DFT results

Ir(111) (clean surface), O atom (bonded to C and Ti) of intact adsorbed Ti(OiPr)4, surface concentration Γ = 0.63 nm⁻²
functional: PBEsol ΔSCF on r2SCAN+rVV10 geometries
remark: not checked against measurements; a charge-transfer final state, so the main line may lie higher
core-level O 1s binding-energy shift (relative to O bonded to C and Ti in gaseous Ti(OiPr)4, after adding the adsorbate-free surface's work function): 0.65 eV

amorphous In-Zn oxide (In:Zn = 1:2), O atom (neighbours Zn at 1.97 Å (which has 4 O), Zn at 1.97 Å (5 O), In at 2.16 Å (5 O), In at 2.21 Å (5 O); 3.61 Å from the defect) at an O vacancy (charge +2; the missing O was bonded to 2 In and 2 Zn; nearest metals Zn at 2.1 Å, Zn at 2.3 Å, In at 2.4 Å, In at 2.4 Å and Zn at 2.8 Å)
functional: LAK ΔSCF on r2SCAN geometries
remark: not checked against measurements; a learned potential made the glass; includes a lasting rearrangement of the glass; without the cell's charged background, about 0.2 eV higher per unit of positive charge
core-electron binding energy shift ΔCEBE of O 1s from the O mean in the defect-free film: -0.09 eV

a-InZnO (In:Zn = 1:1), O atom (of a hydroxyl; neighbours Zn at 2.18 Å (which has 5 O), In at 2.24 Å (5 O), In at 2.25 Å (5 O); H at 0.986 Å; 0.99 Å from the defect) at interstitial H (charge +1; as a hydroxyl; nearest metals Zn at 2.3 Å, Zn at 2.3 Å, Zn at 2.6 Å, In at 2.6 Å and In at 2.8 Å)
functional: HSE06 ΔSCF on r2SCAN geometries
remark: a learned potential made the glass; without the cell's charged background, about 0.2 eV higher per unit of positive charge
core-electron binding energy shift ΔCEBE of O 1s from the O mean in the defect-free film: 1.22 eV

a-GaZnO (Ga:Zn = 5:1), O atom (neighbours Ga at 1.91 Å (which has 4 O), Zn at 2.03 Å (4 O), Ga at 2.13 Å (5 O), Ga at 2.21 Å (5 O); 3.1 Å from the defect) at an O vacancy (charge +2; the missing O was bonded to 2 Ga and 1 Zn; nearest metals Zn at 2.2 Å, Ga at 2.4 Å, Ga at 2.9 Å, Zn at 3.3 Å and Ga at 3.3 Å)
functional: HSE06 ΔSCF on r2SCAN geometries
remark: not checked against measurements; a learned potential made the glass; includes a lasting rearrangement of the glass; without the cell's charged background, about 0.2 eV higher per unit of positive charge
core-electron binding energy shift ΔCEBE of O 1s from the O mean in the defect-free film: -0.11 eV

hydroxylated hexagonal La2O3(0001), with 10.0 OH per nm², surface O atom (bonded to 3 La, and to Zr of the adsorbate; 0.3 Å below the adsorbate-free surface's top heavy atom) beside the adsorbed product of the step O-Zr(NEtMe)3* + H2O → O-Zr(NEtMe)2(OH)* + HNEtMe (earlier: Zr(NEtMe)4 binds at O-H and loses NEtMe as HNEtMe), coverage 0.83 per nm²
functional: PBEsol ΔSCF on r2SCAN+rVV10 geometries
remark: its lab check passed, but had no case like this; one of several forms of this termination; the surface is metastable, as it has a lower form; the substrate's O line converged slowly; the product may have lower forms; a little less sure, as it converged slowly
O 1s BE shift from the substrate signal: 0.97 eV

non-crystalline HfO2 layer over a non-crystalline In3GaZn2O8 underlayer, O atom (bonded to 3 Ga at 1.87 to 2.00 Å and 1 Zn at 2.29 Å; 2.5 Å from the defect's centre; 4.9 Å into the amorphous In3GaZn2O8 from the interface) at an O vacancy with added F (charge +1; 2.8 Å into the amorphous In3GaZn2O8 from the interface) in a stack
functional: PBEsol ΔSCF on HSE06 geometries
remark: atoms' shifts narrowly missed their lab check; one small model of the interface
O 1s core-level shift relative to the same atom in the defect-free structure: 0.63 eV
initial-state contribution to the O 1s core-level shift relative to the same atom without the defect: 0.60 eV
screening part of the defect-induced O 1s core-level shift (same atom, with vs. without the defect): 0.03 eV

atomistic model 2 of the all-amorphous SiO2-on-InGaZnO4 stack, O atom (bonded to 1 Si at 1.58 Å and 1 In at 2.05 Å with an angle of 130°; 2.7 Å from the defect's centre; 1.7 Å into the amorphous SiO2 from the interface) at an O vacancy with added 2 F (charge 0; at the interface) in a stack
functional: HSE06 ΔSCF
remark: atoms' shifts narrowly missed their lab check; one small model of the interface; includes this model's interface dipole
O 1s chemical shift from the average binding energy in the bulk-like region of the amorphous InGaZnO4 in the absence of the defect: -0.53 eV

non-crystalline Al2O3 layer over a non-crystalline In3GaZn2O8 underlayer, O atom (bonded to 1 H at 1.02 Å and 2 Al at 1.75 to 1.81 Å; bonded to the added H; 3.6 Å into the amorphous Al2O3 from the interface) at interstitial H (charge +1; 4.1 Å into the amorphous Al2O3 from the interface) in a stack
functional: r2SCAN ΔSCF on HSE06 geometries
remark: atoms' shifts narrowly missed their lab check; one small model of the interface; includes a wider rearrangement of the stack
O 1s chemical shift from the average binding energy in the bulk-like region of the amorphous Al2O3 in the absence of the defect: 1.35 eV

a-InGaO (In:Ga = 1:2), O atom (neighbours Ga at 1.81 Å (which has 4 O), Ga at 1.90 Å (5 O), In at 2.08 Å (5 O)), non-defective cell, melt-quench realization 8
functional: HSE06 ΔSCF on r2SCAN geometries
remark: not checked against measurements; a learned potential made the glass
core-electron binding energy shift ΔCEBE of O 1s from the O mean in the defect-free film: -0.20 eV

m-HfO2(010) with TiN(001) top and bottom electrodes and 3.7 additional O atoms per nm², O atom (bonded to 1 Si at 1.69 Å and 3 Hf at 2.28 to 2.50 Å; bonded to the added Si; 4.2 Å into the monoclinic HfO2(010) from the electrode's outer plane) at Si on Hf's site (3.6 Å into the monoclinic HfO2(010) from the electrode's outer plane) in a stack
functional: LAK ΔSCF on r2SCAN geometries
remark: atoms' shifts narrowly missed their lab check; one small model of the interface; includes a wider rearrangement of the stack; the shift's zero is unsure by a few tenths of an eV
binding-energy shift of the O 1s photoelectron line from its mean position in defect-free m-HfO2(010) at 3–5.5 Å from the metal: 0.94 eV

1L WSe2 covered by amorphous Al2O3, O atom (bonded to 2 Al at 1.71 to 1.75 Å with an angle of 132°; 0.0 Å from the defect's centre; 1.3 Å into the amorphous Al2O3 from the interface) at an O dangling bond (backed by two Al) (charge -1; 1.3 Å into the amorphous Al2O3 from the interface) in a stack
functional: r2SCAN ΔSCF on HSE06+D3(BJ) geometries
remark: atoms' shifts narrowly missed their lab check; one small model of the interface
O 1s core-level shift relative to the same atom in the defect-free structure: -3.68 eV

amorphous Ga2O3 (a-Ga2O3), O atom (of a hydroxyl; neighbours Ga at 1.85 Å (which has 5 O), Ga at 2.01 Å (6 O); H at 1.003 Å; 1.0 Å from the defect) at interstitial H (charge -1; as a hydroxyl; nearest metals Ga at 2.4 Å, Ga at 2.5 Å, Ga at 2.7 Å, Ga at 3.3 Å and Ga at 3.3 Å)
functional: LAK ΔSCF on r2SCAN geometries
remark: a learned potential made the glass; metals trap two of the electrons; includes a lasting rearrangement of the glass; without the cell's charged background, about 0.2 eV higher per unit of positive charge
core-electron binding energy shift ΔCEBE of O 1s from the O mean in the defect-free film: 0.49 eV